Calculated properties

r²SCAN predicts that Sc$_{5}$SnTe$_{4}$ [#87] has an atomic volume of 25.7 A^3/atom.
r2SCAN+rVV10 gives ordered MoTe$_{1.75}$Se$_{0.25}$ [#8] (remark: doubtful) a CBM effective mass of 0.65 m0.
HSE06 predicts that hexagonal Co$_{3}$N ((10-10) plane strained biaxially by +1.6%) has a calculated bandgap energy of 0.00 eV.
PBEsol predicts that ReRu$_{2}$Sb [#139] has an electronic density of states near the Fermi level (within about 0.2 eV) of 1.127 states/eV per atom and an average Fermi velocity of 2.863 10⁵ m/s.
HSE06 gives LiO$_{3}$Ta [#62] a maximum first-shell bond length around oxygen of 2.058 Å.
r²SCAN gives Lu5N3O3 [Pmm2] (remark: doubtful) a hole effective mass m$_{h}$* harmonically averaged over directions of 1.474 m0.
PBEsol predicts that Al$_{2}$La$_{3}$O$_{9}$Y [#156] has a formation energy from the elements of -3.04 eV/atom.
rVV10 predicts that NPtTi$_{2}$V [#123] has an atomic volume of 13.4 A^3/atom.